First-principles data

formula & case & method & remark & log₁₀ of the equilibrium fractional surface coverage of the undissociated molecule at 250 °C, reactions excluded \\
\hline
amorphous SiO₂ with 4.1 OH/nm² & trichloro(cyclopentadienyl)hafnium adsorbed, 1.45 nm² slab cell, gas phase at 10 Pa & transition-state theory on HSE06-D3(BJ)//r2SCAN+rVV10 & not checked against measurements; one patch of a glass that a learned potential made; the slab has a lower form & -4.8 \\
amorphous Si₃N₄ film surface with NH₂ and NH site densities of 4.3 and 4.3 nm⁻², respectively & tetrakis(dimethylamido)hafnium adsorbed on a full inhibitor layer of acetylacetone (enol) (bound by Hacac + NH2* → C5H7O2* + NH3; 3.4 per nm²), less one molecule per cell,, 1.16 nm² slab cell, gas phase at 10 Pa & transition-state theory on r2SCAN+rVV10 & not checked against measurements; one patch of a glass that a learned potential made; the slab has a lower form; with estimated vibrations & -9.7 \\
bare W(110) & pentakis(dimethylamido)tantalum adsorbed on a full inhibitor layer of aniline (bound by aniline → C6H6N* + ½ H2; 2.0 per nm²), 1.48 nm² cell, gas at 10 Pa & transition-state theory on optB88-vdW//r2SCAN+rVV10 & not checked against measurements; with estimated vibrations & -4.5 \\